Simulation summary

[r²SCAN+U] (001)-oriented LiNiPO4 surface (space group Imma): VBM depth below vacuum = 7.28 eV
[r²SCAN+rVV10] Sr2CaPbSe4 (space group P4/mmm): V/N = 29.0 A^3/atom